Computed values

Compound & Symmetry & System & Theory & Result \\
\hline
rhombohedral GeSbTe$_3$ & R3m & +4.5% (0001) biaxial strain & r2SCAN+rVV10 & electronic density of states near the Fermi level (within about 0.2 eV) 0.689 states/eV per atom; mean in-plane stress (negative in compression) 1.750 GPa \\
hexagonal HfNbCS & P$\bar{6}$m2 & - & GGA-PBEsol & electronic density of states near the Fermi level (within about 0.4 eV) 0.342 states/eV per atom \\